Computed values

Within DFT (r2SCAN), the hydrogen–oxygen complex (H$_\text{i}$–O$_\text{i}$) in α-alumina (in the q = +1 charge state) (remark: such values missed their lab check) is found to have an initial-state shift in O 1s core-electron binding energy (ΔCEBE) from its perfect-crystal value, for a single atom 2.7 Å from the defect center of 0.26 eV, an initial-state shift in O 1s core-electron binding energy (ΔCEBE) from its perfect-crystal value, for a single atom 2.8 Å from the defect center of 0.53 eV, an initial-state shift in O 1s core-electron binding energy (ΔCEBE) from its perfect-crystal value, for a single atom 3.0 Å from the defect center of 0.50 eV and an initial-state shift in O 1s core-electron binding energy (ΔCEBE) from its perfect-crystal value, for a single atom 3.5 Å from the defect center of 0.71 eV. B at the bcc Mo Σ11 (332)[1$\bar{1}$0] symmetric tilt boundary (solute on the Mo site 0.7 Å away from the interface plane, boundary area of 0.93 nm² per solute atom) was studied in DFT (r2SCAN) (remark: this method missed its lab check), where its segregation energy from interstitial solution in bulk molybdenum (negative when the solute is bound) equals -1.48 eV. the gas-phase ion-pair formation e⁻ + Ni(CO)(N2) → Ni(N2)⁻ (as loosely held pieces) + CO⁺ + e⁻ was studied in PBE0-D3(BJ)//ωB97X-D3(BJ) (remark: not checked against measurements; the double hybrid and the other functionals disagree), where its thermochemical onset at 0 K equals 15.55 eV. Within optB88-vdW//rev-vdW-DF2, the reaction TaNBr* + H* → TaN* + HBr* on N-terminated ε-TaN(10-11) (remark: the same calculation in rev-vdW-DF2 missed its lab check; probably too high; only an estimate, as no saddle converged) is found to have an activation energy relative to the separately adsorbed reactants of 3.40 eV. Within HSE06 (partly with r2SCAN force constants) + T-matrix and Boltzmann transport, an arsenic-for-aluminum substitution (As$_\text{Al}$) in zinc-blende aluminum phosphide (neutral defects at 1e20 cm⁻³) (remark: the same calculation in r2SCAN missed its lab check; from a small supercell, whose images affect the defect strongly) is found to have a lattice thermal conductivity at 300 K with defect scattering from the mass difference only of 60.8 W/m·K and a LTC at 300 K with the defect modelled solely by changes in interatomic force constants of 43.0 W/m·K. Within rev-vdW-DF2, NH$_3$(ads) on RuSi(110) (CsCl structure type), mixed Ru–Si termination (A = 0.97 nm²) (remark: not checked against measurements) is found to have a ΔE$_{ads}$ per adsorbate (mean, 1.0 nm^-2, negative = exothermic) of -0.99 eV, a ΔE$_{ads}$ per adsorbate (mean, 2.1 nm^-2, negative = exothermic) of -0.91 eV, a ΔE$_{ads}$ per adsorbate (mean, 3.1 nm^-2, negative = exothermic) of -0.84 eV, a ΔE$_{ads}$ per adsorbate (mean, 4.1 nm^-2, negative = exothermic) of -0.79 eV, a ΔE$_{ads}$ per adsorbate (mean, 5.1 nm^-2, negative = exothermic) of -0.67 eV and a ΔE$_{ads}$ per adsorbate (mean, 6.2 nm^-2, negative = exothermic) of -0.58 eV. the gas-phase reaction GeCl3(NEt2) → GeHCl3 + EtN=CHMe was studied in transition-state theory on CCSD(T)//PBE0-D3(BJ) (remark: not checked against measurements), where its base-10 logarithm of the high-pressure limiting rate constant (in s⁻¹) at 200 °C equals -18.3, its base-10 logarithm of the high-pressure limiting rate constant (in s⁻¹) at 300 °C equals -12.8 and its base-10 logarithm of the high-pressure limiting rate constant (in s⁻¹) at 400 °C equals -8.9. Within optB88-vdW//r2SCAN+rVV10, the reaction Ru(dmbd)(CO)3 → Ru(dmbd)(CO)2* + CO* (Ru(dmbd)(CO)3 = tricarbonyl(2,3-dimethylbutadiene)ruthenium) at a full inhibitor layer of butylphosphonic acid (bound by BuPO3H2 → PC4H10O3* + ½ H2; 5.4 per nm²), less one molecule per cell, on bare Cu(111) (1.48 nm² cell) (remark: not checked against measurements; the inhibitors move aside, over an unknown barrier; the reference layer relaxed to a lower form) is found to have a ΔE, separated reactants → adsorbed products of 1.37 eV. Within ωB97M-V/SMD//B3LYP-D4 with no outer waters, aqueous-phase [Mn(NH$_3$)$_3$(H$_2$O)$_3$]3+ (octahedral environment, total spin 2) is found to have a HOMO level of -11.218 eV, a LUMO level (possibly a diffuse orbital) of -2.027 eV, a continuum-model energy of solvation of -1886.0 kJ mol⁻¹ and a molecular dipole moment referenced to the center of mass of 2.36 D. Within DFT (r2SCAN), a Ga atom (bonded to 4 O; 3.90 Å from the defect) at an O vacancy (charge 0; the missing O was bonded to 4 Ga; nearest metals Ga at 1.5 Å, Ga at 1.8 Å, Ga at 2.3 Å, Ga at 2.3 Å and Ga at 3.4 Å) in am-Ga$_2$O$_3$ (remark: not checked against measurements; a learned potential made the glass; with the core hole its sign may differ) is found to have an initial-state gallium 1s core-electron binding energy minus its mean value in the film without defects of 0.18 eV and a Ga 1s BE shift (initial state only, same atom, defective minus pristine) of 0.07 eV. Ta in place of one Cu atom 1.0 Å below the Al-terminated θ-CuAl2(001) surface was studied in BEEF-vdW on rescaled rev-vdW-DF2 geometries (remark: the same calculation in rev-vdW-DF2 missed its lab check on pure metals; reference state: a whole plane shifted sideways, so it may depend on the slab's size), where its E$_{segr}$ from a like site at 3.5 Å depth to this site (negative if exothermic) equals -0.63 eV. Within DFT (r2SCAN), Ca and Ta co-doped wurtzite GaN (25% and 12.5% of cation sites, respectively) (zero stress, one Ga$_{30}$Ca$_{12}$Ta$_6$N$_{48}$ special quasirandom structure (SQS)) (remark: the same calculation in r2SCAN+rVV10 missed its lab check) is found to have an ε$_{xx}$^∞ (x ⊥ c) of 5.82 and an ε$_∞$ parallel to c of 5.79. the gas-phase reaction Al(CH3CH(CH2)CH3)2(CH3O) → Al(CH3CH(CH2)CH3)(CH3CHCH2)(CH3O) + CH3 was studied in rev-vdW-DF2//PBE0-D3(BJ) (remark: not checked against measurements), where its Δ$_r$H(298 K) equals 312.1 kJ mol⁻¹. An ordered monolayer of the amine C4H11N (R-NH2 → RNH2*, R = butyl) on unmodified HfO$_2$($\bar{1}$11) in the monoclinic phase (coverage 4.58 molecules nm⁻², 2 per surface cell) was studied in r2SCAN+rVV10 on rev-vdW-DF2 geometries (remark: this kind of calculation missed its lab check; such changes were mostly too negative), where its ΔΦ (vacuum level shift, no band bending) equals -2.68 eV. Within scalar-relativistic LDA, an isolated pair of neutral Fe and Sr atoms (lowest electronic state found, relative to the separate atoms) (remark: not checked against measurements) is found to have an interaction energy at a separation of 1.2 Å of 36.02 eV, an interaction energy at a separation of 1.3 Å of 21.07 eV, an interaction energy at a separation of 1.4 Å of 11.85 eV, an interaction energy at a separation of 1.5 Å of 6.314 eV, an interaction energy at a separation of 1.6 Å of 3.146 eV and an interaction energy at a separation of 1.8 Å of -0.068 eV. Within r2SCAN+rVV10 with PBEsol's Born charges and ε∞, rutile TiO2 with 1 Al for Ti and 1 interstitial H in 8 formula units (lowest arrangement found, (110) film at -2% biaxial strain, space group P1, the ideal rutile cell's axes a ≤ b, single domain at 0 K and fixed strain) (remark: this method missed its lab check; the cell is polar, so this may be a frozen ferroelectric's response; undoped rutile TiO2 comes out much too soft) is found to have a lowest eigenvalue of ε(0) of 39.4, an intermediate principal static relative permittivity of 47.4 and a largest principal component of the total (electronic + ionic) static dielectric tensor of 68.5. Within rev-vdW-DF2, *CH$_3$C(O)CC(CH$_2$)O → *CH$_3$C(O)CC(CH)O + *H over Ir(211) (remark: not checked against measurements) is found to have a ΔE$_{rxn}$ (species adsorbed separately) of -0.30 eV. A Zn atom (with a share of the trapped electrons; neighbours O at 1.97 and 2.07 Å; H at 2.02 Å; nearest metal In at 2.75 Å; 1.91 Å from the defect) at an O vacancy holding one H (charge -1; as H on metal; the missing O was bonded to 1 Ga and 2 Zn; nearest metals Ga at 1.7 Å, Zn at 1.9 Å, Zn at 2.1 Å, Ga at 3.2 Å and Ga at 3.6 Å) in am-InGaZnO$_4$ was studied in LAK ΔSCF on r2SCAN geometries (remark: not checked against measurements; a learned potential made the glass; it may ionize in a larger cell; metals trap two of the electrons, and in HSE06 such forms are almost never as stable as charge +1; without the cell's charged background, about 0.2 eV higher per unit of positive charge), where its Zn 2p core-level shift (CLS) from the mean Zn binding energy in the pristine film equals 0.13 eV. Within DFT (r2SCAN), substitutional S solute on the Te site at a coherent (111) twin boundary in cadmium telluride (space group F$\bar{4}$3m) (rotational twin, charge state 0) is found to have a Q$_{Bader}$(S), site nearest the fault plane of -0.94 e, a nearest-neighbor distance of S on the site nearest the fault plane of 2.603 angstrom, a Bader charge of S far from the fault of -0.93 e, a shortest interatomic distance to S at a site far from the fault of 2.602 angstrom and a ΔV$_{rel}$ at a site remote from the fault plane of -22.8 Å^3. P63mc ZnO containing 2.6×10²¹ cm⁻³ of In_Zn substitutional defects (6.25% of Zn sites) (periodically repeated neutral dopants, lattice constants fixed at the undoped r2SCAN values, no SOC) was studied in LAK on r2SCAN geometries (remark: not checked against measurements), where its dopant-induced energy shift of the lowest-lying state split from the valence-band edge equals -0.561 eV, its spectral weight of the lowest VBM-derived level equals 8 %, its doping shift ΔE$_v$ of the second-lowest-energy component of the split VB edge equals -0.017 eV and its share of the valence-band-edge spectral weight in the second-lowest split level equals 85 %. the NH adlayer on the Mo/Si-terminated (110) surface of tetragonal MoSi$_2$ (A = 1.25 nm²) was studied in rev-vdW-DF2 (remark: not checked against measurements; the surface itself rearranges), where its E$_{form}$ per adsorbate (mean, 11.2 nm⁻², reference states NH$_3$(g), H$_2$(g)) equals -0.10 eV. Within r2SCAN+rVV10, the reaction Si-F + HCl → Si-Cl + HF of one molecule with one Si-F bond in fluorine-doped silicate glass (SiOF) with 7 at% F (Si$_{36}$F$_8$O$_{68}$ supercell) (at one 1.57 Å bond picked as typical, with the attacked Si bonded to 1 F and 3 O, and the leaving F to 1 Si, with the molecule beside it, before it reacts) (remark: the glass is a bond-switching model) is found to have a net charge on the attacked Si by Bader partitioning of 3.28 e, a Bader charge of the leaving fluorine of -0.84 e, a Bader charge on the Cl atom of the molecule of -0.32 e and a net Bader charge on the transferring H of 0.34 e. an interstitial O2 molecule in amorphous In-Ga oxide (In:Ga = 2:1) (at a site beside a void where it rests at charge 0 as a triplet O2 molecule, with O bonded to no metal, and O bonded to no metal) was studied in DD-PBE0 (remark: a learned potential made the glass; not checked against measurements, and a related check on crystals missed; one site in one model), where its effective two-electron correlation energy (U_eff) equals 0.75 eV. Within rev-vdW-DF2, the band of the Al-N stretch of NH bonded to Al and Hf (mixed with the motion of the slab's own bonds; one mode per cell) at the reacting site after the step N-H* + Hf(NMe2)4 → N-Hf(NMe2)3* + HNMe2 on AlN(10$\bar{1}$0) surface with each top-layer Al capped by one NH$_2$ and each top-layer N by one H (simulation cell of 0.9 nm²) (remark: the product may have lower forms) is found to have a mean bond distance of the stretching bonds of 1.824 angstrom.